DFT results

ZnV4P6O24 (P-1) was studied in r2SCAN+U, where its elastic stiffness constant C44 equals 73.4 GPa, its elastic stiffness constant C55 equals 55.7 GPa, its elastic stiffness constant C66 equals 51.7 GPa, its elastic stiffness constant C14 equals -9.8 GPa, its elastic stiffness constant C15 equals 3.5 GPa and its elastic stiffness constant C16 equals 0.0 GPa.
Within DFT (r2SCAN), β-Zn2P2O7 (remark: elastically unstable) is found to have an elastic stiffness constant C11 of 219 GPa, an elastic stiffness constant C12 of 73.7 GPa, an elastic stiffness constant C13 of 101 GPa, an elastic stiffness constant C22 of 239 GPa, an elastic stiffness constant C23 of 133 GPa and an elastic stiffness constant C33 of 234 GPa.
Within DFT (r2SCAN), Bi2TiZr6 (P-62m) is found to have an elastic stiffness constant C11 of 161 GPa, an elastic stiffness constant C12 of 82.2 GPa, an elastic stiffness constant C13 of 71.3 GPa, an elastic stiffness constant C33 of 119 GPa and an elastic stiffness constant C44 of 64.7 GPa.
LiLaCe2N4 (Cmcm) was studied in DFT (r2SCAN), where its elastic stiffness constant C11 equals 274 GPa, its elastic stiffness constant C12 equals 75.6 GPa, its elastic stiffness constant C13 equals 86.9 GPa, its elastic stiffness constant C22 equals 228 GPa, its elastic stiffness constant C23 equals 88.6 GPa and its elastic stiffness constant C33 equals 203 GPa.
Ba2SrYO4 (P2/m) was studied in DFT (r2SCAN), where its elastic stiffness constant C11 equals 169 GPa, its elastic stiffness constant C12 equals 54.9 GPa, its elastic stiffness constant C13 equals 61.5 GPa, its elastic stiffness constant C22 equals 173 GPa, its elastic stiffness constant C23 equals 66.3 GPa and its elastic stiffness constant C33 equals 172 GPa.
Within DFT (r2SCAN), V2NbGe6 (C222) is found to have an elastic stiffness constant C44 of 108 GPa, an elastic stiffness constant C55 of 108 GPa and an elastic stiffness constant C66 of 108 GPa.
Within DFT (r2SCAN), Sc2Fe3Ge4 (Fmmm) is found to have an elastic stiffness constant C44 of 63.0 GPa, an elastic stiffness constant C55 of 60.1 GPa and an elastic stiffness constant C66 of 70.5 GPa.
Within DFT (r2SCAN), Ru3Ca2O8 (C2/m) is found to have an elastic stiffness constant C46 of 7.0 GPa.